DFT results

InGaZnO4 in the amorphous state, Ga atom (bonded to 4 O; 3.35 Å from the defect) at an O vacancy (charge +2; the missing O was bonded to 1 Ga and 2 Zn; nearest metals Zn at 2.3 Å, Zn at 3.0 Å, Ga at 3.4 Å, Zn at 3.5 Å and Ga at 3.6 Å)
functional: r²SCAN
remark: such values missed their lab check; a learned potential made the glass; includes a lasting rearrangement of the glass
⁷¹Ga quadrupolar coupling constant C_Q: 8.4 MHz
electric field gradient asymmetry parameter: 0.88

amorphous In-Ga oxide (In:Ga = 1:1), Ga atom (neighbours O at 1.80, 1.86 and 1.89 Å; H at 1.63 Å; nearest metal Ga at 2.83 Å; 1.63 Å from the defect) at an O vacancy holding two H (charge 0; as two H on metals; the missing O was bonded to 1 In and 2 Ga; nearest metals Ga at 1.9 Å, Ga at 2.0 Å, In at 2.2 Å, In at 3.2 Å and Ga at 3.2 Å)
functional: r²SCAN
remark: such values missed their lab check; a learned potential made the glass
⁷¹Ga quadrupolar coupling constant C_Q: -19.4 MHz
electric field gradient asymmetry parameter: 0.74

a-Ga-Zn-O (cation ratio Ga:Zn = 2:1), Ga atom (bonded to 4 O at 1.80 to 1.87 Å) (the higher in coupling of 2 such), defect-free, quenched sample 1
functional: LAK on r²SCAN geometries
remark: such values missed their lab check; a learned potential made the glass
⁷¹Ga quadrupolar coupling constant C_Q: 16.1 MHz

amorphous In-Ga oxide (In:Ga = 1:5), Ga atom (bonded to 4 O; 3.54 Å from the defect) at an O vacancy (charge +2; the missing O was bonded to 4 Ga; nearest metals Ga at 2.2 Å, Ga at 2.2 Å, Ga at 2.5 Å, Ga at 2.7 Å and Ga at 3.5 Å)
functional: LAK on r²SCAN geometries
remark: such values missed their lab check; a learned potential made the glass
⁷¹Ga quadrupolar coupling constant C_Q: -24.1 MHz

Ga2O3 in the amorphous state, Ga atom (bonded to 5 O; to 4 O without the defect; 3.82 Å from the defect) at interstitial H (charge -1; as H on metal; nearest metals Ga at 1.6 Å, Ga at 2.1 Å, Ga at 2.8 Å, Ga at 2.8 Å and Ga at 3.5 Å)
functional: r²SCAN
remark: such values missed their lab check; a learned potential made the glass; usually not the lowest form at this charge
⁷¹Ga quadrupolar coupling constant C_Q: 15.7 MHz
electric field gradient asymmetry parameter: 0.32

amorphous Ga-Zn oxide (Ga:Zn = 5:1), Ga atom (bonded to 5 O; 3.94 Å from the defect) at an O vacancy holding one H (charge -1; as H on metal; the missing O was bonded to 2 Ga and 2 Zn; nearest metals Ga at 1.4 Å, Ga at 1.7 Å, Ga at 2.1 Å, Ga at 3.0 Å and Ga at 3.6 Å)
functional: r²SCAN
remark: such values missed their lab check; a learned potential made the glass; metals trap two of the electrons, and in HSE06 such forms are almost never as stable as charge +1; the sign means little, as η is near 1
⁷¹Ga quadrupolar coupling constant C_Q: 13.8 MHz
electric field gradient asymmetry parameter: 0.92

amorphous InGaZnO_x (In/Ga/Zn molar ratio 1/2/1), Ga atom (bonded to 4 O at 1.80 to 1.93 Å) (the lower in coupling of 2 such), defect-free, quenched sample 3
functional: LAK on r²SCAN geometries
remark: such values missed their lab check; a learned potential made the glass
⁷¹Ga quadrupolar coupling constant C_Q: -22.1 MHz

amorphous In-Ga-Zn oxide (In:Ga:Zn = 1:3:2), Ga atom (bonded to 4 O at 1.80 to 1.88 Å) (the higher in coupling of 2 such), defect-free, quenched sample 4
functional: LAK on r²SCAN geometries
remark: such values missed their lab check; a learned potential made the glass
⁷¹Ga quadrupolar coupling constant C_Q: 16.5 MHz

amorphous In-Ga oxide (In:Ga = 3:1), Ga atom (bonded to 4 O; 3.73 Å from the defect) at an O vacancy (charge +2; the missing O was bonded to 2 In and 1 Ga; nearest metals In at 2.5 Å, In at 2.6 Å, Ga at 2.9 Å, Ga at 3.1 Å and In at 3.5 Å)
functional: r²SCAN
remark: such values missed their lab check; a learned potential made the glass; the sign means little, as η is near 1
⁷¹Ga quadrupolar coupling constant C_Q: -7.2 MHz
electric field gradient asymmetry parameter: 0.94

amorphous In-Ga-Zn oxide (In:Ga:Zn = 2:1:1), Ga atom (bonded to 4 O at 1.80 to 1.90 Å), defect-free, quenched sample 3
functional: r²SCAN with semicore states
remark: such values missed their lab check; a learned potential made the glass
⁷¹Ga quadrupolar coupling constant C_Q: 19.0 MHz

amorphous In-Ga-Zn oxide (In:Ga:Zn = 2:1:3), Ga atom (bonded to 5 O at 1.87 to 2.19 Å), defect-free, quenched sample 2
functional: r²SCAN
remark: such values missed their lab check; a learned potential made the glass; the sign means little, as η is near 1
⁷¹Ga quadrupolar coupling constant C_Q: -16.7 MHz
electric field gradient asymmetry parameter: 1

amorphous InGaZnO_x (In/Ga/Zn molar ratio 5/1/6), Ga atom (bonded to 4 O at 1.82 to 1.89 Å), defect-free, quenched sample 4
functional: HSE06 on r²SCAN geometries
remark: such values missed their lab check; a learned potential made the glass
⁷¹Ga quadrupolar coupling constant C_Q: 9.4 MHz

amorphous In-Ga-Zn oxide (In:Ga:Zn = 2:1:2), Ga atom (bonded to 5 O at 1.81 to 2.13 Å), defect-free, quenched sample 2
functional: HSE06 on r²SCAN geometries
remark: such values missed their lab check; a learned potential made the glass
⁷¹Ga quadrupolar coupling constant C_Q: 25.0 MHz

amorphous InGaZnO_x (In/Ga/Zn molar ratio 1/1/4), Ga atom (bonded to 4 O; 3.48 Å from the defect) at an O vacancy (charge +2; the missing O was bonded to 1 In, 1 Ga and 2 Zn; nearest metals Zn at 1.7 Å, Zn at 2.1 Å, Ga at 2.3 Å, In at 2.7 Å and Zn at 3.1 Å)
functional: HSE06 on r²SCAN geometries
remark: such values missed their lab check; a learned potential made the glass
⁷¹Ga quadrupolar coupling constant C_Q: -8.8 MHz

amorphous InGaZnO_x (In/Ga/Zn molar ratio 1/4/1), Ga atom (bonded to 4 O at 1.79 to 1.86 Å), defect-free, quenched sample 2
functional: HSE06 on r²SCAN geometries
remark: such values missed their lab check; a learned potential made the glass; the sign means little, as η is near 1
⁷¹Ga quadrupolar coupling constant C_Q: -18.4 MHz

amorphous In-Ga-Zn oxide (In:Ga:Zn = 3:1:2), Ga atom (bonded to 4 O; 3.28 Å from the defect) at interstitial H (charge -1; as H on metal; nearest metals Zn at 1.7 Å, In at 1.9 Å, In at 2.8 Å, Zn at 3.0 Å and Zn at 3.2 Å)
functional: LAK on r²SCAN geometries
remark: such values missed their lab check; a learned potential made the glass; usually not the lowest form at this charge; includes a lasting rearrangement of the glass
⁷¹Ga quadrupolar coupling constant C_Q: -7.6 MHz

a-Ga-Zn-O (cation ratio Ga:Zn = 1:1), Ga atom (bonded to 4 O; 3.14 Å from the defect) at an O vacancy (charge +2; the missing O was bonded to 2 Ga and 1 Zn; nearest metals Zn at 2.7 Å, Ga at 2.7 Å, Ga at 3.1 Å, Zn at 3.7 Å and Ga at 3.8 Å)
functional: r²SCAN
remark: such values missed their lab check; a learned potential made the glass
⁷¹Ga quadrupolar coupling constant C_Q: 12.7 MHz
electric field gradient asymmetry parameter: 0.20

amorphous InGaZnO_x (In/Ga/Zn molar ratio 1/1/2), Ga atom (bonded to 4 O; 3.39 Å from the defect) at an O vacancy holding two H (charge 0; as two H on metals; the missing O was bonded to 2 In and 2 Zn; nearest metals Zn at 1.8 Å, In at 2.2 Å, In at 2.4 Å, Zn at 3.0 Å and Ga at 3.4 Å)
functional: LAK on r²SCAN geometries
remark: such values missed their lab check; a learned potential made the glass
⁷¹Ga quadrupolar coupling constant C_Q: -11.3 MHz

amorphous In-Ga-Zn oxide (In:Ga:Zn = 1:3:6), Ga atom (neighbours O at 1.87, 1.94 and 1.94 Å; H at 1.59 Å; nearest metal Zn at 2.81 Å; 1.59 Å from the defect) at interstitial H (charge -1; as H on metal; nearest metals Ga at 1.6 Å, Ga at 2.3 Å, Zn at 2.6 Å, Zn at 3.1 Å and Zn at 3.3 Å)
functional: r²SCAN
remark: such values missed their lab check; a learned potential made the glass; usually not the lowest form at this charge
⁷¹Ga quadrupolar coupling constant C_Q: 21.9 MHz
electric field gradient asymmetry parameter: 0.15

amorphous InGaZnO_x (In/Ga/Zn molar ratio 4/2/3), Ga atom (bonded to 4 O at 1.82 to 1.85 Å), defect-free, quenched sample 1
functional: HSE06 on r²SCAN geometries
remark: such values missed their lab check; a learned potential made the glass
⁷¹Ga quadrupolar coupling constant C_Q: -7.8 MHz

amorphous InGaZnO_x (In/Ga/Zn molar ratio 2/2/1), Ga atom (bonded to 5 O at 1.90 to 2.02 Å), defect-free, quenched sample 3
functional: r²SCAN
remark: such values missed their lab check; a learned potential made the glass
⁷¹Ga quadrupolar coupling constant C_Q: 9.8 MHz
electric field gradient asymmetry parameter: 0.76

amorphous InGaZnO_x (In/Ga/Zn molar ratio 3/2/1), Ga atom (bonded to 4 O; 3.20 Å from the defect) at interstitial H (charge -1; as H on metal; nearest metals In at 1.7 Å, Zn at 2.8 Å, In at 3.1 Å, Ga at 3.2 Å and Ga at 3.2 Å)
functional: r²SCAN
remark: such values missed their lab check; a learned potential made the glass; usually not the lowest form at this charge
⁷¹Ga quadrupolar coupling constant C_Q: 16.0 MHz
electric field gradient asymmetry parameter: 0.61

amorphous Ga-Zn oxide (Ga:Zn = 1:5), Ga atom (bonded to 4 O; 3.97 Å from the defect) at interstitial H (charge +1; as a hydroxyl; nearest metals Zn at 2.4 Å, Zn at 2.5 Å, Zn at 2.5 Å, Zn at 2.6 Å and Zn at 2.6 Å)
functional: HSE06 on r²SCAN geometries
remark: such values missed their lab check; a learned potential made the glass
⁷¹Ga quadrupolar coupling constant C_Q: -12.7 MHz

a-In-Ga-O (cation ratio In:Ga = 1:2), Ga atom (bonded to 4 O; 3.31 Å from the defect) at an O vacancy holding one H (charge -1; as H on metal; the missing O was bonded to 4 Ga; nearest metals Ga at 1.7 Å, Ga at 2.0 Å, Ga at 2.2 Å, Ga at 2.2 Å and Ga at 3.3 Å)
functional: LAK on r²SCAN geometries
remark: such values missed their lab check; a learned potential made the glass; it may ionize in a larger cell; metals trap two of the electrons, and in HSE06 such forms are almost never as stable as charge +1
⁷¹Ga quadrupolar coupling constant C_Q: 7.0 MHz